First-principles data

compound	symmetry	system	method	remark	substitution energy [eV]
Ti4MoC5	R-3m	Sc substituting for Ti (site 1 of 2), 1 in 16	HSE06	doubtful: it includes the strain energy of another functional's geometry	1.28
kesterite Cu2ZnSnSe4	I-4	Nb substituting for Cu (site 1 of 2), 1 in 10	r²SCAN+D3(BJ)-ATM	-	1.36
ZnNi2Se4	I41/amd	Al at the Zn position, site fraction 1/4	r²SCAN	-	-0.46
Sr2HfSnO6	P21/c	Zr at the Hf position, site fraction 1/4	PBEsol	-	0.19
Nb13Rh3	Amm2	Au at the Rh position (next to 12 Nb and 2 Rh), site fraction 1/6	PBEsol	-	0.63
BaCN2 (barium cyanamide)	R-3c	Pb at the Ba position, site fraction 1/12	r²SCAN+SOC	doubtful: it includes the strain energy of another functional's geometry	4.36
FeCoAl2	Pmma	Sn at the Al position (next to 2 Co and 6 Fe), site fraction 1/16	PBEsol	-	1.32
Ti3AlC	R-3m	Pd at the Al position, site fraction 1/7	HSE06	-	-0.46
GaAlB2As4	Amm2	Hg at the Ga position, site fraction 1/4	PET-OMat-S+D3(BJ) (machine-learned potential)	-	1.44
magnesium metagermanate ilmenite	-	Mo at the Mg position, site fraction 1/8	HSE06	doubtful: it includes the strain energy of another functional's geometry	5.96
PtAgCu2	I4/mmm	Ni substituting for Cu, 1 in 16	PET-OMat-S (machine-learned potential)	-	0.36
TiIrCuAl	F-43m	Pt at the Ir position, site fraction 1/8	PBEsol	-	-0.33